DFT results

- tetragonal Cu2Mg2Ba in I4/mmm, on the lattice of CaMg2Cu2: HSE wavenumber of the lowest-lying optical phonon at the Brillouin zone centre (negative if imaginary) 109.3 cm-1
- tetragonal GaCd2CsSe4 in I-42m: TM formation enthalpy -0.67 eV/atom
- Mg2Si2GeO8 in C2: MACE-MPA-0+D3(BJ) (machine-learned potential) atomic volume 9.5 Å³/atom
- Ga4AsSb3 in Pmm2: PET-OMat-S (machine-learned potential) (remark: without LO-TO splitting) highest optical phonon frequency at Γ 231 cm-1
- cubic GaCuRhTi in F-43m, -1.2% biaxial strain in the (111) plane: r²SCAN density of states within about 0.2 eV of the Fermi energy 0.746 states/eV per atom, mean magnitude of the group velocity on the Fermi surface 3.038 10⁵ m/s, energy relative to the unstrained structure 3.926 meV/atom, average in-plane stress (tensile positive) -3.757 GPa
- tetragonal BiCr2AgCl8 in I422: r²SCAN+rVV10 (remark: not the ground state; doubtful) direction-averaged hole mass m_h (harmonic mean) 3.962 m0
- beta-gallium mononitride: DD-r²SCANH calculated energy gap 3.31 eV [experiment: band gap = 3.3 eV (zincblende, 0 K)]
- rhombohedral In7NSb6 in R3m: SevenNet-l3i5 (machine-learned potential) wavenumber of the lowest-lying optical phonon at the Brillouin zone centre (negative if imaginary) -42.04 cm-1
- orthorhombic Ni2MgAs2 in Fmmm: HSE12 density of states within about 0.4 eV of the Fermi energy 0.283 states/eV per atom
- ZnCd2HgSe4 in Cm: Stillinger-Weber (force field) Voigt–Reuss–Hill shear modulus 27.78 GPa, VRH Young's modulus 71.65 GPa, ω_max(Γ) of the simulation cell 302.5 cm-1, mixing enthalpy with respect to Cm CdHgSe2 and Cm ZnCdSe2 5.081 meV/atom, VRH Poisson's ratio 0.290, polycrystalline P-wave velocity 3.853 km/s
- monoclinic In6TeS5 in Cm: r²SCAN+D3(BJ) mass per unit volume 4.764 g/cm³, mean distance to the closest neighbouring atom 2.553 Å, cell length a 6.833 Å, b-axis lattice constant 11.83 Å, c-axis length 8.725 Å, lattice angle β of the conventional cell 105.2 deg
- double perovskite WCdBa2O6: GGA-PBEsol atomic volume 14.5 Å³/atom